Computed values

Q: What does SevenNet-0 (machine-learned potential) give for Hf2Zr3O10 (C2/m)?
A: The bulk modulus B0 is 232 GPa.

Task: estimate the MACE-MPA-0 (machine-learned potential) result for ordered AgTa0.5Nb0.5O3 (R-3).
Answer: bulk modulus B0 164 GPa

Task: estimate the MACE-MPA-0 (machine-learned potential) result for ordered Hf0.5Ti0.5OS (Cmmm).
Answer: bulk modulus B0 107 GPa

Task: estimate the SevenNet-0+D3(BJ) (machine-learned potential) result for Ba1 Cs1 I3 (Pm-3m).
Answer: bulk modulus B0 29 GPa

Task: estimate the vdW-DF-C09 result for Sn1 Te4 Zr1 (P-3m1).
Answer: bulk modulus B0 33 GPa

Q: What does MACE-MPA-0 (machine-learned potential) give for Ag1 Cd2 H3 O1 (P4/mmm)?
A: The bulk modulus B0 is 74 GPa.

Q: What does SevenNet-0 (machine-learned potential) give for ordered Ti0.5Zr0.5C (P4/mmm) (on the lattice of TiTaC2)?
A: The bulk modulus B0 is 306 GPa.

Task: estimate the PET-OMAD-S (machine-learned potential) result for Cl8 Li6 Mg1 (Fm-3m).
Answer: bulk modulus B0 29 GPa

Q: What does PBEsol give for Re2 Ta1 (I4/mmm)?
A: The bulk modulus B0 is 331 GPa.

Task: estimate the PET-OMAD-S (machine-learned potential) result for As2 B1 Ga1 (P3m1).
Answer: bulk modulus B0 89 GPa

Q: What does PBE give for half-Heusler TiNiGe (F-43m)?
A: The bulk modulus B0 is 145 GPa.

Task: estimate the PET-MAD-S 1.6 (machine-learned potential) result for As1 In3 P1 Sb1 (P3m1).
Answer: bulk modulus B0 53 GPa

As measured, Ti (P63/mmc) has a bulk modulus of 108 GPa (polycrystal, annealed, commercial purity).
Q: What does LDA give for Ti (Fm-3m)?
A: The bulk modulus B0 is 123 GPa.

Task: estimate the PBEsol result for B1 Na1 S2 (P2_1/c).
Answer: bulk modulus B0 19 GPa

Q: What does MACE-MPA-0 (machine-learned potential) give for Co1 Fe2 Ni9 (Cmmm)?
A: The bulk modulus B0 is 214 GPa.

Task: estimate the PET-OMat-S (machine-learned potential) result for TiTaNb4N6 (P3m1).
Answer: bulk modulus B0 260 GPa